Simulation summary

cleavage of the Hf–O bond by H2O2 (O–O bond retained) in water for the HfF3-OHf(OH)3 cluster model of HfO2, pathway with the entering group first bound to the metal, at 1 M etchant with 3 more explicit waters by r²SCAN-D4/SMD//B3LYP-D4 (remark: this method missed its lab check; includes the metal's uptake of water; the metal may hold too few waters; forms with a further bridge, which can be much lower, were left out) -> G(reactant complex) − G(separated reactants) at 25 °C -101.9 kJ/mol, G_rel of the 1st TS (forming Hf–O bond, 25 °C, zero at separated reactants) -77.1 kJ/mol, ΔG for forming the first intermediate, with the bond unbroken and a new non-water ligand on the metal, from the separate reactants at 25 °C -120.3 kJ/mol, ΔG(separated reactants → TS2) at 25 °C (H transfer) -121.3 kJ/mol, Gibbs free energy of the second intermediate (bond intact, new non-water ligand on the metal) relative to the separated reactants at 25 °C -143.2 kJ/mol, Gibbs free energy of the third intermediate (bond intact, new non-water ligand on the metal) relative to the separated reactants at 25 °C -138.3 kJ/mol
the aqueous cleavage of the Si-Si bond of Si(SiH3)F2-SiH3 (a cluster model of silicon) by F⁻, no further explicit waters, etchant at 1 mol/L, associative path by r²SCAN-D4/SMD//B3LYP-D4 (remark: this method missed its lab check; with so few waters the separated reactants lie too high, so the etchant seems too reactive) -> G(reactant complex) − G(separated reactants) at 25 °C 14.9 kJ/mol, free energy of the adduct intermediate relative to the isolated reactants at 25 °C -97.7 kJ/mol, ΔGPC relative to isolated reactants (T = 25 °C) -33.7 kJ/mol
the aqueous oxidation of the Si-H bond of SiH2(GeH3)-H (a cluster model of SiGe) by peracetic acid with HF, 3 further explicit waters, etchant at 1 mol/L, its parts already together, multistep oxidation by ωB97M-V/C-PCM//B3LYP-D4 (remark: this method missed its lab check) -> G(reactant complex) − G(separated reactants) at 25 °C 33.4 kJ/mol, free energy of the adduct intermediate relative to the isolated reactants at 25 °C 103.9 kJ/mol, Gibbs energy at 25 °C of the 2nd TS (forming bond H–O, breaking bonds Si–H and O–O) minus that of the separated reactants 146.8 kJ/mol, ΔGPC relative to isolated reactants (T = 25 °C) -389.9 kJ/mol
Si-Br bond cleavage in Si(SiH3)3-Br (cluster model of halogen-etched Si) by aqueous HF2⁻, with 2 extra explicit water molecules and 1 M etchant, via an associative route by LC-ωPBE-D3(BJ)/SMD//B3LYP-D4 (remark: this method missed its lab check) -> G(reactant complex) − G(separated reactants) at 25 °C 17.9 kJ/mol, free energy of the adduct intermediate relative to the isolated reactants at 25 °C -9.9 kJ/mol, ΔGPC relative to isolated reactants (T = 25 °C) -23.5 kJ/mol
the aqueous cleavage of the Al-N bond of AlF2(H2O)-NHAl(OH)2(H2O) (a cluster model of AlN) by water, 3 further explicit waters, in pure water, hydrolysis by ωB97M-V/SMD//B3LYP-D4 (remark: this method missed its lab check; includes the metal's uptake of water; the metal may hold too few waters; forms with a further bridge, which can be much lower, were left out) -> G(reactant complex) − G(separated reactants) at 25 °C -23.0 kJ/mol, relative Gibbs free energy of the Al–N cleavage TS at 25 °C (separated reactants = 0) 39.0 kJ/mol, ΔGPC relative to isolated reactants (T = 25 °C) -59.4 kJ/mol
cleavage of the Si–N bond of the silicon nitride cluster model Si(OH)3-NH2 by H3PO4 in aqueous solution, with 6 extra explicit water molecules and 1 M etchant, via an associative route by ωB97M-V/SMD//B3LYP-D4 (remark: this method missed its lab check) -> G(reactant complex) − G(separated reactants) at 25 °C -3.9 kJ/mol, free energy of the adduct intermediate relative to the isolated reactants at 25 °C -22.5 kJ/mol, free energy of the second transition state (Si–N bond breaking) relative to the isolated reactants at 25 °C 4.3 kJ/mol, ΔGPC relative to isolated reactants (T = 25 °C) -64.7 kJ/mol
aqueous cleavage of the Ti-N bond of Ti(OOH)(OH)2-NHTi(OH)3 (a cluster model of titanium nitride in peroxide) by F⁻, pathway with the entering group first bound to the metal, at 1 M etchant with 3 more explicit waters by r²SCAN-D4/SMD//B3LYP-D4 (remark: this method missed its lab check; includes the metal's uptake of water; the metal may hold too few waters; forms with a further bridge, which can be much lower, were left out) -> G(reactant complex) − G(separated reactants) at 25 °C 2.3 kJ/mol, G_rel of the 1st TS (forming Ti–F bond, 25 °C, zero at separated reactants) 19.8 kJ/mol, ΔG of the intermediate vs. separated reactants (bond intact, new ligand other than H2O on the metal, 25 °C) -17.0 kJ/mol, free energy of the second transition state (Ti–N bond breaking) relative to the isolated reactants at 25 °C -12.4 kJ/mol, ΔGPC relative to isolated reactants (T = 25 °C) -116.2 kJ/mol
cleavage of the Si–N bond of the silicon nitride cluster model Si(NH2)3-NH2 by H3PO4 in aqueous solution, no further explicit waters, etchant at 1 mol/L, associative path by PBE0-D3(BJ)/SMD//B3LYP-D4 (remark: this method missed its lab check) -> G(reactant complex) − G(separated reactants) at 25 °C -47.4 kJ/mol, Gibbs free energy of the first transition state (Si-O bond formation and H transfer) relative to the separated reactants at 25 °C -19.2 kJ/mol, free energy of the adduct intermediate relative to the isolated reactants at 25 °C -102.2 kJ/mol, free energy of the second transition state (Si–N bond breaking) relative to the isolated reactants at 25 °C -64.2 kJ/mol, ΔGPC relative to isolated reactants (T = 25 °C) -118.2 kJ/mol
hydrolysis of the Si-Si bond in Si(OH)3-SiH2SiH3 (a cluster model of silicon) in aqueous solution, microsolvated by 3 additional waters, in pure water, associative channel by LC-ωPBE-D3(BJ)/SMD//B3LYP-D4 (remark: this method missed its lab check) -> G(reactant complex) − G(separated reactants) at 25 °C 10.0 kJ/mol, Gibbs free energy at 25 °C of adduct intermediate Int1 referenced to the infinitely separated reactants 51.9 kJ/mol, free energy of the second transition state (Si–Si bond breaking with hydrogen transfer) with respect to the isolated reactants at 25 °C 104.5 kJ/mol, relative free energy of the bond-cleaved second intermediate bearing a new group on its center (25 °C, sum of isolated reactants set to zero) 70.9 kJ/mol, free energy of the third transition state (2 hydrogen transfers) relative to the isolated reactants at 25 °C 77.8 kJ/mol, ΔGPC relative to isolated reactants (T = 25 °C) -79.2 kJ/mol
the aqueous cleavage of the Si-O bond of Si(CF3)(OH)2-OSiH3 (a cluster model of a low-k film or a silane's monolayer) by HF with H3O⁺, 3 further explicit waters, etchant at 1 mol/L, its parts already together, associative path by ωB97M-V/C-PCM//B3LYP-D4 (remark: this method missed its lab check) -> G(reactant complex) − G(separated reactants) at 25 °C 29.3 kJ/mol, Gibbs free energy of the first transition state (Si-F bond formation and H transfer) relative to the separated reactants at 25 °C 48.2 kJ/mol, Gibbs free energy at 25 °C of adduct intermediate Int1 referenced to the infinitely separated reactants 37.4 kJ/mol, relative Gibbs energy of the adduct INT2 (25 °C, separated reactants as zero) 32.7 kJ/mol, Gibbs free energy change from the isolated reactants to transition state 3 (silicon–oxygen bond scission) at 25 °C 36.6 kJ/mol, ΔGPC relative to isolated reactants (T = 25 °C) 22.0 kJ/mol
Si(OH)2F-CH2SiH3 (SiC or SiCO model cluster), Si-C bond cleavage by two HF in water, 3 additional explicit water molecules, 1 M preassociated etchant, associative pathway by PBE0-D3(BJ)/SMD//B3LYP-D4 (remark: this method missed its lab check) -> G(reactant complex) − G(separated reactants) at 25 °C 17.7 kJ/mol, G_rel of the 1st TS (forming Si–F bond, 25 °C, zero at separated reactants) 56.6 kJ/mol, Gibbs free energy at 25 °C of adduct intermediate Int1 referenced to the infinitely separated reactants 33.8 kJ/mol, ΔG‡ of TS2 measured from the separated reactants at 25 °C (Si–F formation with 3 H transfers) 109.5 kJ/mol, relative Gibbs energy of the adduct INT2 (25 °C, separated reactants as zero) 37.2 kJ/mol, ΔG_TS3 (relative to separated reactants, Si-C breaking, H transfer, T = 25 °C) 143.8 kJ/mol
the aqueous cleavage of the Si-Ge bond of SiH2(GeH3)-GeH3 (a cluster model of SiGe) by OH⁻, 2 further explicit waters, etchant at 1 mol/L, associative path by ωB97M-V/C-PCM//B3LYP-D4 (remark: this method missed its lab check) -> G(reactant complex) − G(separated reactants) at 25 °C 34.9 kJ/mol, G_rel of the 1st TS (forming Si–O bond, 25 °C, zero at separated reactants) 30.2 kJ/mol, Gibbs free energy at 25 °C of adduct intermediate Int1 referenced to the infinitely separated reactants -5.4 kJ/mol, free energy of the second transition state (Si–Ge bond breaking) relative to the isolated reactants at 25 °C 18.0 kJ/mol, relative free energy of the bond-cleaved second intermediate bearing a new group on its center (25 °C, sum of isolated reactants set to zero) -17.0 kJ/mol, G(TS3, H transfer) − G(isolated reactants) at 25 °C -4.8 kJ/mol